DFT results

Within HSE06 (partly with r2SCAN force constants) + T-matrix, an O_C center in 4H-SiC (4H polytype, hexagonal (h) C site, charge +2) (remark: not checked against measurements; the defect's scattering is probably a little low; a charged defect's resonance can depend on the cell's size) is found to have a f_res,min from the phonon scattering phase shifts, sharp or broad resonance of 5.8 THz.